formula & symmetry & system & method & ρ0λ within the basal plane [10⁻¹⁶ Ω m²] & ρλ along the c-axis [10⁻¹⁶ Ω m²] \\
\hline
intermetallic TiNbIn & I4mm, tetragonal & cell parameters taken from HfNbIn & PBEsol & 10.19 & 19.78 \\
intermetallic Pd₃Zn & P6̄m2, hexagonal & cell parameters taken from Cu₃Zn & r2SCAN & 5.544 & 12.73 \\
Zr₂CO & R3̄m, rhombohedral & 2 GPa & r2SCAN+rVV10 & 9.251 & 28.28 \\
intermetallic BaAgSn & P6̄m2, hexagonal & - & r2SCAN & 38.90 & 14.49 \\